compound, symmetry, system, method, remark, result, measured
ScInN2, R-3m, "V_Sc^{×}, 28-atom cell, from the pure elements", r2SCAN meta-GGA, -, formation energy E_f 9.6 eV, -
Ga3AsSb2, I-4m2, -, DFT (PBEsol), -, length of lattice vector a 4.227 Å; lattice parameter c 17.84 Å; theoretical density 5.499 g/cm3; mean nearest-neighbor separation 2.565 Å; shortest interatomic distance d_min 2.508 Å, -
NbMoSSe3, P3m1, -, GFN1-xTB (tight binding), -, electronic DOS in a window of about ±0.4 eV centered on the Fermi energy 0.531 states/eV per atom, -
zinc-blende AlP, F-43m, -, HSE06 hybrid DFT, -, theoretical smallest valence-to-conduction band gap at the same k-point 4.372 eV, smallest direct gap 3.6 eV (298 K)
CdHg2SeTe2, P3m1, "(11-20) surface, 6.9 Å film", DFT (PBE), -, electron affinity 4.2 eV, -
Mg8ZnCdO10, C2/m, -, SevenNet-0+D3(BJ) (machine-learned potential), -, G_VRH 83.54 GPa; Young's modulus (Voigt–Reuss–Hill average) 211.3 GPa; highest zone-center phonon frequency of the computed cell 616.7 cm-1; mixing energy relative to Mg4ZnO5 and Mg4CdO5 in the Immm structure 1.066 meV/atom; VRH Poisson's ratio 0.265; polycrystalline longitudinal elastic wave velocity vl 7.620 km s⁻¹, -
TeSe5, P1, "Sb_Se (site 1 of 5), 20% Sb", DFT (PBEsol), -, length of lattice vector a 3.979 Å; b 6.745 Å; lattice parameter c 6.478 Å; average distance from the dopant site to its 2 nearest neighbors 2.824 Å; relative change in volume per atom -0.679 %, -
CoPtGeSi, Pmc2_1, -, DFT-LDA, -, electronic DOS in a window of about ±0.2 eV centered on the Fermi energy 0.253 states/eV per atom, -
alpha-Al, -, "(0 0 1) surface, 10.1 Å film", RPBE, -, surface energy per unit area 0.9 J/m², Al (Fm-3m): mean surface energy 0.98 J/m² (crystal-vapor)
In2Ga2AlP5, R3m, -, SevenNet-l3i5 (machine-learned potential), without LO-TO splitting, highest optical phonon frequency at Γ 397 cm-1, -
PtPd2, I4/mmm, "(0 0 1) surface, 17.8 Å film", DFT (PBE), -, work function Φ 5.1 eV, -
SrSiN2, P21/c, "(010) surface, 10.9 Å film", DFT (PBEsol), -, ionization energy 3.7 eV, -
SbNbS4, P3m1, -, PBE+D3(BJ), -, length of lattice vector a 3.498 Å; lattice parameter c 11.72 Å, -
NaCuO2, C2/m, "(1 0 0) surface, 11.5 Å film", PBE+U, doubtful: it includes the strain energy of another functional's geometry, surface energy per unit area 0.3 J/m², -
beta-NiAl, -, "Ga_Al, 1 in 16", optB88-vdW, doubtful: it includes the strain energy of another functional's geometry, substitution energy E_sub 0.7 eV, -
GaAl2As3, Imm2, "(0 1 0) surface, 6.1 Å film", SCAN, -, ionization energy 5.4 eV, -